Computed values

r²SCAN gives interstitial N near the interface of SiO2 on Si3N4 (1.2 Å into the amorphous SiO2 from interface 1, bonded to 1 N at charge +3, bonded to 3 Si at charge -3) (remark: one site in one model; a metastable level in HSE06; includes a wider rearrangement of the stack; the defect moves or rebonds away from this site; not converged with the cell's size; the same calculation in HSE06 missed its lab check) a transition level above valence band of amorphous Si3N4 (-2/-3) of 1.24 eV.
HISS gives H_i near the a-Al2O3/a-Si3N4 interface (distance to interface 2 = 4.0 Å, in a-Si3N4, CN(N) = 1 at q = +1, CN(N) = 1 at q = -1) (remark: one site in one model; the H stays a proton, with its electrons on the stack's own atoms; the same calculation in HSE06 missed its lab check) a transition level above valence band of amorphous Si3N4 (+1/-1) of 3.47 eV.